1. bare Mo(110) versus amorphous SiO2 with 4.1 OH per nm², initial uptake of Mo(CO)6 after the inhibitor butanal (100 Pa; a layer with a one-molecule gap in each cell wherever it stays), precursor at 10 Pa: transition-state theory on optB88-vdW//r2SCAN+rVV10 (no better than guessing on published processes) (remark: r2SCAN+rVV10 missed its lab check on sticking probabilities; first steps on ideal surfaces, not a film's selectivity; one patch of a glass that a learned potential made; the slab has a lower form; this approach missed its lab check on selectivity) log10 of the uptake selectivity for Mo(110) over SiO₂ (ratio of rates) at 150 °C -15.6, log10 of the uptake selectivity for Mo(110) over SiO₂ (ratio of rates) at 250 °C -13.3, log10 of the uptake selectivity for Mo(110) over SiO₂ (ratio of rates) at 350 °C -11.6